Within PBEsol, the band of the Si-O stretch of O bonded to Si and Y (the lower in wavenumber of 2 such; one mode per cell) at the reacting site after the step Y-O-H* + HfCl4 → Y-O-HfCl3* + HCl (earlier: YCp3 binds at O-H and loses Cp as CpH, then H2O replaces the grafted group's Cp with OH, releasing CpH (twice)) on (101) surface of α-cristobalite SiO2 with 4.9 Q³ silanols/nm² (A_cell = 1.6 nm²) (remark: not checked against measurements; another conformer than in r2SCAN+rVV10; one OH had gained or lost an atom beforehand, which the equation doesn't show; the product may have lower forms; rough, from few k-points) is found to have an IIR per cell (in-plane, x + y) of 610 km/mol.
The band of the rock of CH3 bonded to C (mixed with the C-C stretch of CH3 bonded to C; the lower in wavenumber of 2 such; one mode per cell) at the reacting site before the step O-SiH2(NEt2)* + H2O → O-SiH2(OH)* + HNEt2 (earlier: SiH2(NEt2)2 binds at O-H and loses NEt2 as HNEt2) on a-InGaZnO4 (6.9 OH/nm²) (A_cell = 1.2 nm²) was studied in r2SCAN+rVV10 (remark: not checked against measurements; one small patch, and a learned potential made the glass), where its out-of-plane IR intensity per cell equals 0.3 km/mol.
The band of the Mo-C stretch of C bonded to Mo and O (mixed with the skeletal bend at C bonded to Mo and O; the lower in wavenumber of 2 such; one mode per cell) at the reacting site after the step Mo(CO)6 → Mo(CO)5* + CO on hydroxylated monoclinic HfO2(-111), with 2.3 terminal OH and 2.3 bridging OH per nm² (1.3 nm² cell) was studied in rev-vdW-DF2 (remark: not checked against measurements; the product may have lower forms), where its out-of-plane IR intensity per cell equals 0.5 km/mol.
The band of the antisymmetric deformation of CH3 bonded to C (2 modes per cell) at the reacting site after the step EtSH → SEt* + H* (EtSH dissociates at a bond to H) on bare Mo(110) surface (A_cell = 1.1 nm²) was studied in r2SCAN+rVV10 (remark: not checked against measurements; the product may have lower forms), where its out-of-plane IR intensity per cell equals 3.3 km/mol.
Within PBEsol, the band of the Si-N stretch of NH2 bonded to Si (the lower in wavenumber of 2 such; 2 modes per cell) at the reacting site after the step N-H* + SiMe3(NMe2) → N-SiMe3* + HNMe2 on Si3N4 (amorphous, surface NH2: 4.3 nm⁻², surface NH: 4.3 nm⁻²) (A_cell = 1.2 nm²) (remark: not checked against measurements; one small patch, and a learned potential made the glass; the product may have lower forms; rough, from few k-points) is found to have an IIR per cell (in-plane, x + y) of 94 km/mol.
Within r2SCAN+rVV10, the band of the symmetric Ge-H stretch of GeH3 bonded to Si (one mode per cell) at the reacting site after the step Ge2H6(g) → GeH3* + GeH3* (at the two atoms of one dimer (bare Si and bare Ge)) on otherwise H-covered Si(001)-2×1 (2.4 nm² cell) (remark: not checked against measurements; the product may have lower forms) is found to have an out-of-plane IR intensity per cell of 17 km/mol.
Within PBEsol, the band of the rock of CH3 bonded to Ru and Si (the 2nd highest in wavenumber of 3 such; one mode per cell) at the reacting site before the step SiMe3* → SiMe2* + Me* (earlier: SiMe3(NMe2) dissociates at its bond to NMe2) on bare Ru(0001) surface (A_cell = 1.0 nm²) (remark: not checked against measurements) is found to have an out-of-plane IR intensity per cell of 0.2 km/mol.
Within r2SCAN+rVV10, the band of the bend of CH bonded to two C and Pt (mixed with the C-C stretch of CH bonded to two C and Pt; the highest in wavenumber of 4 such; one mode per cell) at the reacting site after the step Pt(MeCp)Me3 → C9H15Pt* + H* (Pt(MeCp)Me3 dissociates at a C-H bond of the ring's methyl) on bare Ir(111) surface (A_cell = 1.0 nm²) (remark: not checked against measurements; the product may have lower forms) is found to have an out-of-plane IR intensity per cell of 0.0 km/mol.
Within PBEsol, the band of the Ge-S stretch of SH bonded to Ge (4 modes per cell) on Ge(100)-2×1 saturated with one SH and one H per dimer (SH groups aligned on one side of the row) (A_cell = 1.3 nm²) (remark: not checked against measurements) is found to have an out-of-plane IR intensity per cell of 19 km/mol.
Within r2SCAN+rVV10, the band of the bend of OH bonded to Hf and La (mixed with the bend of OH bonded to three La; one mode per cell) at the reacting site after the step O-H* + O-HfCl3* → (O)2HfCl2* + HCl (earlier: HfCl4 binds at O-H and loses Cl as HCl) on hydroxylated hexagonal La2O3(0001) with 10.0 × 10¹⁴ OH per cm² (A_cell = 1.2 nm²) (remark: not checked against measurements; one of several forms of this termination; the product may have lower forms) is found to have an out-of-plane IR intensity per cell of 3.5 km/mol.
Within PBEsol, the band of the Mo-Cl stretch of Cl bonded to Mo (the lower in wavenumber of 2 such; one mode per cell) at the reacting site after the step O-MoCl4* + H2O → O-MoCl3(OH)* + HCl (earlier: MoCl5 binds at O-H and loses Cl as HCl) on hydroxylated α-Al2O3(0001), with 15.3 bridging OH per nm² (1.4 nm² cell) (remark: not checked against measurements; the product may have lower forms; less sure, as it couples to atoms that were held) is found to have an out-of-plane IR intensity per cell of 0.9 km/mol.
Within PBEsol, the band of the Si-O stretch of OH bonded to Si (mixed with the bend of OH bonded to Si; motion of the slab's own bonds; the higher in wavenumber of 2 such; 2 modes per cell) at the reacting site before the step O-H* + SiMe3(NMe2) → O-SiMe3* + HNMe2 on Si0.5Ge0.5(100) decorated with OH on each dimer's Si atom and H on its Ge atom, zigzag along the row (A_cell = 1.2 nm²) (remark: not checked against measurements; one random arrangement of the alloy) is found to have an out-of-plane IR intensity per cell of 1.5 km/mol.